DFT results

Ni₅HoGe₃ (Pnma); DFT-r2SCAN; average Bader volume per Ho atom 15.0 Å^3; average Bader volume per Ni atom 12.4 Å^3; average Bader volume per Ge atom 15.0 Å^3
HgMnCl4 (R-3m); r2SCAN+U+rVV10; average Bader volume per Hg atom 19.0 Å^3; average Bader volume per Mn atom 11.6 Å^3; average Bader volume per Cl atom 28.5 Å^3
ScPtGaGe (Cmc21); DFT-r2SCAN; average Bader volume per Sc atom 11.4 Å^3; average Bader volume per Pt atom 23.2 Å^3; average Bader volume per Ga atom 15.2 Å^3; average Bader volume per Ge atom 17.9 Å^3
Mn₅As (Cmmm); DFT-r2SCAN; average Bader volume per Mn atom 13.3 Å^3; average Bader volume per As atom 20.0 Å^3